We ran HSEsol on Sn2GeS3 (Pnma) and found that its enthalpy of formation is -0.39 eV/atom.